At the the learned potential PET-MAD, at its own relaxed structure and not DFT's level, LiLu2BCl2 (P-3m1, No. 164) shows a volume in a learned potential, at its own relaxed structure of 18.79 Å³ per atom, a formation energy in a learned potential, at its own relaxed structures of -1.420 eV per atom and an energy above rivals in a learned potential, at its own relaxed structures of 68 meV per atom.